Computed values

| compound | case | method | remark | binding energy E_b of the hafnium 4f7/2 level with respect to the vacuum level of the surface without adsorbates (calibrated to one measured line) [eV] |
|---|---|---|---|---|
| pristine (001) facet of m-HfO2 | Hf atom (bonded to 4 Cl, and to 2 O of the surface) of intact adsorbed HfCl4, at a coverage of 0.95/nm² | PBEsol ΔSCF on r²SCAN+rVV10 geometries | its lab check passed, but had no case like this; the surface is metastable, as it has a lower form; partly dissociated, with a bond stretched by over 18%; its calibration, in a metal, may not carry over; a bond of the surface opens; less sure for a transition metal in a compound | 22.01 |